First-principles data

| compound | symmetry | method | remark | formation energy from the elements [eV/atom] |
|---|---|---|---|---|
| K₂NaBi | No. 194 | LDA | doubtful: it includes the strain energy of another functional's geometry | -0.44 |
| La₂Ni₂AsP | No. 187 | LAK | - | -1.14 |